Simulation summary

gaseous PtO2 was studied in PBE0-D3(BJ), where its Pt-O coordination bond length, from central Pt to ligand O equals 1.678 Å, its IAO atomic charge at the Pt centre equals 1.05 e and its Bader atomic charge at the Pt centre equals 1.21 e.

Within ωB97X-D3(BJ), the O-atom transfer PtCl2(CO)(g) + N2O(g) → PtOCl2(CO)(g) + N2(g) is found to have a d(Pt–O) of the new bond in the first product of 1.81 Å, a Pt–O Mayer bond order in the first product (new bond) of 1.37 and a Hirshfeld partial charge on the Pt atom of the first product of 0.46 e.

Within PBE0-D3(BJ), gaseous Pt(acac)2 (acac: acetylacetonate) is found to have a Pt-O coordination bond length, from central Pt to ligand O of 1.976 Å, an IAO atomic charge at the Pt centre of 0.84 e and a Bader atomic charge at the Pt centre of 1.01 e.

the product complex of the gas-phase protolysis Pt(acac)2 + HI → Pt(acac)I + Hacac (singlet; Hacac: acetylacetone (enol), acac: acetylacetonate) was studied in ωB97X-D3(BJ), where its d(Pt–O) for the bond broken by the reaction equals 2.04 Å, its MBO of the Pt–O bond that breaks in the reaction equals 0.44, its d(H–I) for the bond broken by the reaction equals 4.23 Å, its MBO of the H–I bond that breaks in the reaction equals 0.00, its Pt-I internuclear distance for the bond formed in going from reactants to products equals 2.56 Å and its Pt–I Mayer BO (bond made in the reaction) equals 0.89.

gaseous PtOF2 (name: difluorooxoplatinum) was studied in ωB97X-D3(BJ), where its Pt-O internuclear distance equals 1.715 Å, its center-to-ligand Pt-F separation equals 1.895 Å, its θ_F-Pt-F equals 155 ° and its angle F-Pt-O equals 102 °.

the reactant complex of the gas-phase protolysis Pt(acac)2 + CH3OH → Pt(CH3O)(acac) + Hacac (singlet; Hacac: acetylacetone (enol), acac: acetylacetonate) was studied in ωB97X-D3(BJ), where its d(Pt–O) for the bond broken by the reaction equals 1.98 Å, its MBO of the Pt–O bond that breaks in the reaction equals 1.19, its d(H–O) for the bond broken by the reaction equals 0.97 Å, its MBO of the H–O bond that breaks in the reaction equals 0.95, its Pt-O internuclear distance for the bond formed in going from reactants to products equals 3.97 Å and its Pt–O Mayer BO (bond made in the reaction) equals 0.00.

the transition state of the gas-phase ligand exchange Pt(acac)2 + AlH3 → PtH(acac) + AlH2(acac) (singlet path; acac: acetylacetonate) was studied in ωB97X-D3(BJ), where its breaking platinum–oxygen bond distance equals 2.00 Å, its Mayer bond order (MBO) of the Pt–O bond being broken equals 0.73, its breaking aluminum–hydrogen bond distance equals 1.65 Å, its Mayer bond order (MBO) of the Al–H bond being broken equals 0.76, its d(Pt–H) of the forming bond equals 2.08 Å and its Pt–H Mayer bond order (forming bond) equals 0.20.

the product complex of the gas-phase ligand exchange Pt(acac)2 + AlH3 → PtH(acac) + AlH2(acac) (singlet; acac: acetylacetonate) was studied in ωB97X-D3(BJ), where its d(Pt–O) for the bond broken by the reaction equals 2.00 Å, its MBO of the Pt–O bond that breaks in the reaction equals 0.51, its d(Al–H) for the bond broken by the reaction equals 2.10 Å, its MBO of the Al–H bond that breaks in the reaction equals 0.22, its Pt-H internuclear distance for the bond formed in going from reactants to products equals 1.57 Å and its Pt–H Mayer BO (bond made in the reaction) equals 0.75.

Within ωB97X-D3(BJ), the transition state of the gas-phase ligand exchange Pt(acac)2 + SiH2Cl2 → Pt(acac)Cl + SiH2ClOC(CH3)(CHC(CH3)(O)) (singlet path, step 2 of 2; acac: acetylacetonate) is found to have a d(Pt–O) for the bond broken by the reaction of 2.04 Å, a MBO of the Pt–O bond that breaks in the reaction of 0.47, a d(Si–Cl) for the bond broken by the reaction of 2.46 Å, a MBO of the Si–Cl bond that breaks in the reaction of 0.57, a Pt-Cl internuclear distance for the bond formed in going from reactants to products of 2.32 Å and a Pt–Cl Mayer BO (bond made in the reaction) of 0.60.

Within ωB97X-D3(BJ), the gas-phase protolysis Pt(CH3)3Cp + CH3OH → Pt(CH3O)(CH3)2Cp + CH4 is found to have a d(Pt–O) of the new bond in the first product of 1.99 Å, a Pt–O Mayer bond order in the first product (new bond) of 0.73, a Hirshfeld partial charge on the Pt atom of the first product of 0.54 e, a new H–C bond length in the second product of 1.10 Å and a H-C Mayer BO (bond formed, product 2) of 1.00.

Within ωB97X-D3(BJ), gaseous PtOF2⁺ (doublet, cation of: difluorooxoplatinum) is found to have a Pt-O internuclear distance of 1.655 Å, a center-to-ligand Pt-F separation of 1.800 Å, a θ_F-Pt-F of 118 ° and an angle F-Pt-O of 121 °.